First-principles data

crystal & symmetry & case & functional & remark & result & expt. \\
\hline
Sc$_{4}$In$_{3}$YN$_{8}$ & Pm & - & r²SCAN & - & directionally averaged hole effective mass (harmonic mean) 0.628 m_0 & - \\
B$_{4}$N$_{3}$P & P$\bar{6}$m2 & - & PBE+D3(BJ) & doubtful: the gap is so narrow that the bands may be inverted & directionally averaged hole effective mass (harmonic mean) 0.060 m_0 & - \\
Zn$_{2}$GaAl$_{3}$O$_{8}$ & Cm & +3% uniaxial strain along [010] & PBEsol & doubtful & directionally averaged hole effective mass (harmonic mean) 1.468 m_0 & - \\
LiNbO3-type MgTiO$_{3}$ & - & - & PBEsol & - & directionally averaged hole effective mass (harmonic mean) 1.810 m_0 & - \\
rutile-type CaBr$_{2}$ & - & - & PBE & - & directionally averaged hole effective mass (harmonic mean) 1.742 m_0 & - \\
ZrWO$_{5}$ & Pm & +2% biaxial strain in the (001) plane, other dimensions held & GLLB-SC & - & directionally averaged hole effective mass (harmonic mean) 2.205 m_0 & - \\
zinc-blende GaN & F$\bar{4}$3m & +2.25% uniaxial strain along [001] & PBE & - & directionally averaged hole effective mass (harmonic mean) 0.325 m_0; strain energy 3.092 meV atom⁻¹; uniaxial normal stress (compression negative) 3.899 GPa & unstrained GaN (zincblende, wurtzite): hole mass = 0.6 m_e (300 K) \\
SiO$_{2}$ & C2/c & -4.5% uniaxial strain along [010] & PBEsol+D3(BJ) & doubtful & directionally averaged hole effective mass (harmonic mean) 3.346 m_0 & - \\
InAlP$_{2}$ & P$\bar{4}$m2 & -2% uniaxial strain along [001] & PBE & - & directionally averaged hole effective mass (harmonic mean) 0.248 m_0; strain energy 1.958 meV atom⁻¹; uniaxial normal stress (compression negative) -1.288 GPa & - \\
Mg$_{3}$PbF$_{8}$ & Pm$\bar{3}$m & - & PBEsol+D3 & - & directionally averaged hole effective mass (harmonic mean) 1.944 m_0 & - \\
Na$_{2}$Zr$_{3}$Cl$_{8}$ & R3m & - & r²SCAN & - & directionally averaged hole effective mass (harmonic mean) 2.812 m_0 & - \\
Li2TaNbO6 & R3 & - & RPBE & - & directionally averaged hole effective mass (harmonic mean) 2.012 m_0 & - \\
GaBP2 & R3m & - & PBEsol & doubtful: the gap is so narrow that the bands may be inverted & directionally averaged hole effective mass (harmonic mean) 0.260 m_0 & - \\
InAl$_{3}$O$_{6}$ & Cm & - & PBE+D3(BJ) & - & directionally averaged hole effective mass (harmonic mean) 2.551 m_0 & - \\
Si$_{5}$GeN$_{8}$ & Cc & -2.4% uniaxial strain along [100] & revPBE+D3(BJ) & doubtful & directionally averaged hole effective mass (harmonic mean) 1.487 m_0 & - \\
RbYOSe & Pmm2 & - & r²SCAN & doubtful & directionally averaged hole effective mass (harmonic mean) 0.655 m_0 & - \\
SnSi$_{11}$ & Cm & -1.5% uniaxial strain along [001] & PBE & - & directionally averaged hole effective mass (harmonic mean) 0.213 m_0; strain energy 2.213 meV atom⁻¹; uniaxial normal stress (compression negative) -2.224 GPa & - \\
YLuZr2O7 & Imma & - & PBEsol & doubtful & directionally averaged hole effective mass (harmonic mean) 1.201 m_0 & - \\
ScBi$_{2}$FeO$_{6}$ & R3 & -1% biaxial strain in the (0001) plane & PBEsol+U & - & directionally averaged hole effective mass (harmonic mean) 1.382 m_0; highest spin magnetic moment among all atomic sites 4.190 Bohr magnetons; strain energy 2.588 meV atom⁻¹; average of the two in-plane principal stresses (tension taken as positive) -3.206 GPa & - \\
trigonal Al2GaInN4 & P3m1, no. 156 & - & PBE & - & directionally averaged hole effective mass (harmonic mean) 0.650 m_0 & - \\
Ga4AsP3 & P-43m & - & PBE & - & directionally averaged hole effective mass (harmonic mean) 0.163 m_0 & - \\
BaSrTi$_{2}$O$_{6}$ & P4/mmm & at 6 GPa & PBEsol+U & doubtful & directionally averaged hole effective mass (harmonic mean) 1.087 m_0 & - \\
Cd$_{3}$Zn$_{3}$SSe$_{5}$ & P3m1 & - & PBEsol & - & directionally averaged hole effective mass (harmonic mean) 0.246 m_0; Voigt–Reuss–Hill shear modulus 19.79 GPa; VRH Young's modulus 53.35 GPa; single-crystal elastic constant C11 83.95 GPa; single-crystal elastic constant C12 45.72 GPa & - \\
Pb2SnZrO6 & P4/mmm & - & PBEsol & doubtful & directionally averaged hole effective mass (harmonic mean) 0.507 m_0 & - \\